First-principles data

PET-OMAD-S (machine-learned potential) gives a neutral Au vacancy (12-fold site) in Au7AgGa2Sb2 [I4/mmm] (24-atom cell, from the pure elements) a defect formation enthalpy ΔH_f of 0.64 eV.
r2SCAN+rVV10 gives a two-dimensional (2D) nanosheet of MnC2O6 [R-3, #148] (4-layer) an average nearest-neighbor distance ⟨d_NN⟩ of 1.349 angstrom, a vertical height h between the lowest and highest atoms of 17.27 angstrom and an average interlayer spacing of 5.027 angstrom.
HSE06 gives the MoNb10(001) surface [C2/m, #12] (6.2 Å slab) an electronic DOS in a window of about ±0.2 eV centered on the Fermi energy of 0.844 states/eV per atom.
PBEsol predicts that a neutral Zn-on-La antisite defect in ZnMnLa2N [P4/mmm, #123] (supercell size: 30 atoms) has an electronic DOS in a window of about ±0.4 eV centered on the Fermi energy of 0.724 states/eV per atom, a net spin magnetic moment per cell of 0.000 μ_B and a highest spin magnetic moment among all atomic sites of 2.272 μ_B.